[GGA-PBEsol] cobalt metal in P6_3/mmc, pure shear stress on the (0001) plane in the [2-1-10] direction: Co–Co distance for the most elongated Co–Co neighbor pair under 0% shear strain = 2.440 Å, Co–Co distance for the most elongated Co–Co neighbor pair under 1.4% shear strain = 2.454 Å, Co–Co distance for the most elongated Co–Co neighbor pair under 3.5% shear strain = 2.478 Å, Co–Co distance for the most elongated Co–Co neighbor pair under 7% shear strain = 2.524 Å, Co–Co distance for the most elongated Co–Co neighbor pair under 10.5% shear strain = 2.576 Å